Simulation summary

| formula | system | functional | remark | result |
|---|---|---|---|---|
| wurtzite AlN with Y on 16.7% of the cation sites, with the dopants filling whole columns along c | stress-free, Al40Y8N48 cell, uniform polarization reversal through the layered hexagonal structure | LDA | - | c-axis spontaneous polarization, half the polarization change on switching 119.2 μC/cm² |
| wurtzite AlN containing 8.33 at.% yttrium relative to total cations | (0001) epitaxial film, biaxial strain of +1%, alloy modelled by one Al₄₄Y₄N₄₈ SQS, spatially uniform P reversal passing through hexagonal BN-like layers | LDA | - | c-axis spontaneous polarization, half the polarization change on switching 122.2 μC/cm² |
| polar orthorhombic (Pca21) Hf0.5Zr0.5O2 | (101) film at -3% biaxial strain, one quasi-random Hf16Zr16O64 cell, uniform polarization reversal with the polar and spacer layers swapping roles | LDA | not checked against measurements | c-axis spontaneous polarization, half the polarization change on switching 63.0 μC/cm² |
| Ga and Y co-doped wurtzite AlN (16.7% and 16.7% of cation sites, respectively) | zero pressure, single Al₃₂Ga₈Y₈N₄₈ SQS realization, uniform (no nucleation or domain walls) switching through the layered hexagonal structure | r²SCAN+rVV10 | - | c-axis spontaneous polarization, half the polarization change on switching 120.6 μC/cm²; average displacement of the anions with respect to the cations 1.169 Å; path-averaged Z* per anion -2.98 e |
| wurtzite BeO containing 25 at.% magnesium relative to total cations | zero pressure, single Be₃₆Mg₁₂O₄₈ SQS realization, uniform (no nucleation or domain walls) switching through the layered hexagonal structure | PBEsol | - | c-axis spontaneous polarization, half the polarization change on switching 104.9 μC/cm² |
| wurtzite Zn₀.₆₇Mg₀.₃₃O doped with Ga (4.17% of cation sites), charge-compensated by cation vacancies (2.08% of cation sites) | zero pressure, single Zn₂₉Mg₁₆Ga₂O₄₈ SQS realization, uniform (no nucleation or domain walls) switching through the layered hexagonal structure | r²SCAN+rVV10 | - | c-axis spontaneous polarization, half the polarization change on switching 81.3 μC/cm²; average displacement of the anions with respect to the cations 1.181 Å; path-averaged Z* per anion -2.01 e |